- strontium cadmium oxide (SrCdO2) in No. 62: r²SCAN crystallographic density D_x 6.37 g/cm³, decomposition energy ΔE_d (compound minus competing phases) -7 meV per atom, cohesive energy (E_coh) 4.26 eV per atom
- AlNbO3 in C2/m: HSE computed energy gap 1.2 eV
- tantalum tungsten boride (Ta3W4B2) in No. 65, (061) face: r²SCAN surface energy per unit area 3.7 J m-2
- B2CS in I-42d: HSE computed E_g^dir 2.22 eV
- scandium nickel hydride (Sc3NiH4) in No. 123: r²SCAN average volume per atom 11 Å3/atom
- LaIrB in Cmce: r²SCAN E_form -0.8 eV per atom
- La2Pd11Ga3Th4O10 in P4mm: r²SCAN average volume per atom 16 Å3/atom
- LaScPd2SnTe in No. 115: GGA-PBEsol E_form -1.0 eV per atom
- K2In2TeS3 in No. 15: r2SCAN+rVV10 with the gap of HSE06, with independent particles k_film(193 nm) 1.48, n_film(193 nm) 2.35
- CdAs2 (cadmium diarsenide) in No. 98, temperature: 900, bands: hse06, doping: 19: Boltzmann transport at a constant relaxation time (r2SCAN's bands fitted to HSE06's, with spin-orbit coupling) Seebeck coefficient at 900 K and a hole concentration of 10¹⁹ cm⁻³ in the constant relaxation time approximation 482 μV K⁻¹, hole inertial (conductivity) effective mass at 900 K for p = 10¹⁹ cm⁻³ 0.67 m_e, N_v*K* (p-type, 10¹⁹ cm⁻³, 900 K) 3.1, (S²σ)_max for hole doping (CRTA, τ = 10 fs, T = 900 K) 51.6 μW/(cm K²), best-axis power factor S²σ at optimal hole doping at 900 K for a relaxation time of 10 fs 68.1 μW/(cm K²), ratio of the maximum p-type power factor along the best axis to the worst-axis power factor at the same carrier concentration and 900 K 1.6
- sodium silver antimonide (Na2AgSb2) in No. 12, (31-1) face: r2SCAN+rVV10 surface energy per unit area 0.5 J m-2
- HgZn3Si4As8 in No. 81: r2SCANh computed band gap with SOC 1.73 eV, crystallographic density D_x 5.23 g/cm³, decomposition energy ΔE_d (compound minus competing phases) 14 meV per atom
- lead copper oxide (PbCu2O3) in No. 59: r2SCAN+U+rVV10 maximum on-site magnetic moment 0.60 Bohr magnetons, magnetization 0.00 T, FM stabilisation energy against the most favourable competing order -110 meV per magnetic atom
- Hg3V2O6 in C2/m, carriers: holes: HSE06 with spin-orbit coupling where it matters, at 300 K HSE06 density-of-states hole mass m_dh 1.45 m_e
- rhodium zirconium oxide (Rh2Zr2O7) in No. 227: r²SCAN bulk modulus B_0 255 GPa
- iron osmium beryllium silicide (Fe8OsBe6Si9) in No. 65: r²SCAN bulk modulus B_0 235 GPa
- copper niobium oxide (CuNb3O8) in No. 1, temperature: 300: r²SCAN κ_L along the highest-κ direction at 300 K (r2SCAN, BTE) 6.05 W m⁻¹ K⁻¹, r2SCAN-BTE orientationally averaged lattice thermal conductivity at 300 K in the isotopically pure limit 4.34 W m⁻¹ K⁻¹, τ_4ph⁻¹/τ_tot⁻¹ for heat-carrying modes (r2SCAN-BTE, T = 300 K) 11.7 %, MFP below which phonons contribute 50% of κ_lat at 300 K (r²SCAN, BTE) 6.2 nm, r2SCAN-BTE κ_l ∥ a at 300 K 5.82 W m⁻¹ K⁻¹, lattice thermal cond. κ_latt ∥ b (T = 300 K, r2SCAN, Boltzmann eq.) 5.60 W m⁻¹ K⁻¹
- Si3C in P-4m2: r2SCAN+rVV10 average volume per atom 15 Å3/atom
- rubidium cadmium indium antimonide (Rb4Cd7In3Sb13) in No. 160: HSE computed energy gap 1.1 eV
- Ca-Mg-Zn compound Ca2Mg2Zn15 in No. 166: r²SCAN crystallographic density D_x 5.90 g/cm³, decomposition energy ΔE_d (compound minus competing phases) 29 meV per atom, cohesive energy (E_coh) 1.76 eV per atom, electronic density of states at the Fermi level N(E_F) 0.33 per eV per atom
- Mn4GeSi3 in R3: r²SCAN maximum on-site magnetic moment 2.28 Bohr magnetons, magnetization 0.98 T, abs((N_↑ − N_↓)/(N_↑ + N_↓)) at E_F 51 %, FM stabilisation energy against the most favourable competing order 50 meV per magnetic atom
- VOF (vanadium(III) oxyfluoride) in No. 62: r2SCAN+U computed E_g^dir 1.08 eV
- SbPS4 (antimony thiophosphate) in No. 5: r2SCAN+rVV10 bulk modulus B_0 26 GPa
- yttrium scandium nickel antimonide (YScNi2Sb2) in No. 115, temperature: 300: HSE HSE06 κ_ph(300 K) along the crystallographic c axis from the Peierls–Boltzmann equation 7.71 W m⁻¹ K⁻¹, increase in lattice thermal conductivity on isotopic purification at 300 K (HSE06) 3.4 %